{"compound": "Ru (0001), bare", "system": "reaction Co(CO)3(NO) → Co(CO)3* + NO*, simulation cell cross-section 1.01 nm²", "method": "optB88-vdW//r2SCAN+rVV10", "remark": "not checked against measurements", "reaction energy (from the separated reactants to the adsorbed products) [eV]": -3.47}
{"compound": "pristine TiN(100)", "system": "reaction RuO4 → RuO3* + O* at a full inhibitor layer of iodoethane (bound by EtI → C2H5* + I*; 1.7 per nm²), less one molecule per cell,, simulation cell cross-section 1.78 nm²", "method": "rev-vdW-DF2//r2SCAN+rVV10", "remark": "not checked against measurements; its electronic state is in doubt; other bonds change too", "reaction energy (from the separated reactants to the adsorbed products) [eV]": -6.76}
{"compound": "amorphous SiO2 with 4.1×10¹⁴ OH/cm²", "system": "reaction [C8H18O3P]* + Mo(CO)6 → [C8H18O3P]Mo(CO)5* + CO at a full inhibitor layer of octylphosphonic acid (bound by OctPO3H2 + OH* → PC8H18O3* + H2O; 4.1 per nm²), less one molecule per cell,, simulation cell cross-section 1.45 nm²", "method": "rev-vdW-DF2//r2SCAN+rVV10", "remark": "not checked against measurements; one patch of a glass that a learned potential made; the reference layer relaxed to a lower form; the slab has a lower form", "reaction energy (from the separated reactants to the adsorbed products) [eV]": 1.36}
{"compound": "aminated monoclinic HfO2(001) with 3.8 × 10¹⁴ cm⁻² bridging NH2 and 3.8 × 10¹⁴ cm⁻² bridging OH", "system": "reaction Mo(CO)6 → Mo(CO)5* + CO, simulation cell cross-section 1.06 nm²", "method": "HSE06-D3(BJ)//r2SCAN+rVV10", "remark": "not checked against measurements; the slab has a lower form", "reaction energy (from the separated reactants to the adsorbed products) [eV]": -0.02, "reaction energy (from the separated reactants to the separated products) [eV]": 0.17, "desorption energy of the gaseous product [eV]": 0.19}
{"compound": "hydroxylated monoclinic ZrO2(-111), with 4.5 bridging OH per nm², carrying the product of Mo(C6H6)2 → Mo(C6H6)* + C6H6", "system": "reaction Mo(C6H6)* + H2 → MoH(C6H6·H)*, simulation cell cross-section 1.33 nm²", "method": "HSE06-D3(BJ)//r2SCAN+rVV10", "remark": "not checked against measurements; the precursor's own reaction is doubtful", "reaction energy (from the separated reactants to the adsorbed products) [eV]": -0.52}
{"compound": "Cu (111), bare", "system": "reaction HfCl4 → HfCl3* + Cl* at a full inhibitor layer of octylphosphonic acid (bound by OctPO3H2 → PC8H18O3* + ½ H2; 5.4 per nm²), less one molecule per cell,, simulation cell cross-section 1.48 nm²", "method": "optB88-vdW//r2SCAN+rVV10", "remark": "not checked against measurements; the inhibitors move aside, over an unknown barrier; the reference layer relaxed to a lower form", "reaction energy (from the separated reactants to the adsorbed products) [eV]": -0.78}
{"compound": "pristine TiC(100)", "system": "reaction Ru(tmm)(CO)3 → C7H5O3Ru* + H* (by C-H scission; Ru(tmm)(CO)3 = tricarbonyl(trimethylenemethane)ruthenium), simulation cell cross-section 1.21 nm²", "method": "RPBE//r2SCAN+rVV10", "remark": "not checked against measurements", "reaction energy (from the separated reactants to the adsorbed products, with the surface annealed) [eV]": 2.15}
{"compound": "Cu2O(100) with 5.6 bridging OH per nm² (a model of copper's native oxide), carrying the product of Ru(cymene)(chd) → C16H21Ru* + H* (by C-H scission, and then H2O leaves to the gas, taking the surface's OH with it)", "system": "reaction Ru(cymene)(C6H7)* + H2 → Ru(C6H7)(H2)* + cymene (with the co-reactant's H-H bond parted), simulation cell cross-section 1.43 nm²", "method": "rev-vdW-DF2//r2SCAN+rVV10", "remark": "not checked against measurements; the precursor's own reaction is doubtful", "reaction energy (from the separated reactants to the separated products) [eV]": 1.62}
{"compound": "Co (0001), bare", "system": "reaction CoCp(CO)2 → Co(C5H5)(CO)* + CO* (CoCp(CO)2 = dicarbonyl(cyclopentadienyl)cobalt), simulation cell cross-section 0.84 nm²", "method": "rev-vdW-DF2//r2SCAN+rVV10", "remark": "not checked against measurements", "reaction energy (from the separated reactants to the adsorbed products) [eV]": -2.72}
{"compound": "uncovered cubic TaN(100) in a distorted form", "system": "reaction C2H3O2* + H2 → AcOH + H* at a full inhibitor layer of acetic acid (bound by AcOH → C2H3O2* + ½ H2; 5.2 per nm²), simulation cell cross-section 1.54 nm²", "method": "rev-vdW-DF2//r2SCAN+rVV10", "remark": "r2SCAN+rVV10 missed its lab check on layers' densities and losses; the ideal slab's distortion is peculiar to this cell", "reaction energy (from the separated reactants to the adsorbed products) [eV]": 0.93}
{"compound": "W (110), bare", "system": "reaction MoCl5 → MoCl5* (between the inhibitors) at a full inhibitor layer of FC6H4NH2 (bound by FC6H4NH2 → C6H5NF* + ½ H2; 2.7 per nm²), simulation cell cross-section 1.48 nm²", "method": "r2SCAN+rVV10", "remark": "not checked against measurements; the inhibitors move aside, over an unknown barrier", "reaction energy (from the separated reactants to the adsorbed products) [eV]": -3.15}
{"compound": "Si(100)-(2×1), with one Cl on each dimer atom", "system": "reaction SnCl4 → SnCl3* + Cl* (opening one of the surface's Si-Si bonds), 1.18 nm² cell", "method": "optB88-vdW//r2SCAN+rVV10", "remark": "not checked against measurements", "reaction energy (from the separated reactants to the adsorbed products) [eV]": 0.89}